Computed values

LTO CuLa₂O₄, shear strain of +1.5% between the [001] and [100] directions | PBEsol+DMFT | calculated bandgap 1.4 eV